Calculated properties

At the r2SCAN+rVV10 level, Fe₅Ge₂(011̄5) surface (R3̄m) shows an E_surf of 1.9 J m-2.
At the r²SCAN level, BaCrN₂ (Cmce) shows an enthalpy of formation of -1.0 eV per atom.
At the PBEsol+DMFT at 600 K with a fixed double counting, paramagnetic level, Ti₅N₂ (C2/c) shows a DMFT bandgap Eg in the PM phase of 0.0 eV, a correlation-induced mass enhancement calculated with DMFT of 1.20, a linear specific-heat coefficient γ (DMFT, per f.u.) of 11.7 mJ/(mol K²), a largest unscreened (instantaneous) local moment along one axis within DMFT of 1.60 Bohr magnetons and a largest dynamically screened local magnetic moment along a single axis in the paramagnetic phase (DMFT) of 0.14 Bohr magnetons.
According to r²SCAN, D022-TiGa₃(112) surface has a work function φ of 4.1 eV.
According to r2SCAN+rVV10, the (10-17) surface of LiGe3SbTe5 (R3m) (remark: perhaps lowered by a distortion) has an E_surf of 0.4 J m-2.
According to r²SCAN, Mn₂Al₃Si₂(001) surface (Cm) has an E_surf of 1.4 J m-2.
According to AFQMC on cohesion (with the RPA's size correction), Al₅As₂PSe₃ (Pmm2) has an atomisation energy per atom calculated with AFQMC of 4.04 eV per atom and a fraction of the cohesive energy due to electron correlation of 38 %.
According to r²SCAN, Ti₄AlSi₇(118) surface (I4̄m2) has an E_surf of 1.8 J m-2.
At the r2SCAN+rVV10 level, Sn3S4 (C2/m) shows a theoretical VBM–CBM gap of 1.4 eV.
At the r2SCAN+DMFT at 600 K with a fixed double counting, paramagnetic level, MnNi₃Ge₂ (P6₃/mmc) shows a DMFT bandgap Eg in the PM phase of 0.0 eV, a largest unscreened (instantaneous) local moment along one axis within DMFT of 3.58 Bohr magnetons and a long-time local moment from DMFT of 3.40 Bohr magnetons.
At the r2SCAN+U level, the (11-20) surface of Mn7F16 (R-3) (remark: may be polar) shows an E_surf of 0.6 J m-2.
According to r²SCAN, PdCrO4 (Cmmm) has a theoretical density of 6.17 g/cc, a formation energy ΔEcp relative to the most competing phases of 35 meV atom⁻¹ and a cohesive energy of 4.44 eV per atom.
According to r²SCAN, Ba₃SrCa₂Mo₂O₁₂(001) surface (P4̄m2) has an E_surf of 1.0 J m-2.
According to the RPA on formation and cohesion (on r2SCAN's orbitals), Ba₈P₅H (I4̄) has an E_coh (RPA) of 3.53 eV per atom and an E_f (RPA) of -1.15 eV per atom.
According to r²SCAN, CaIn₃(110) surface (Pm3̄m) has an E_surf of 0.7 J m-2.
At the r²SCAN level, the (210) surface of Nb8Mn (I4/mmm) shows an E_surf of 2.4 J m-2.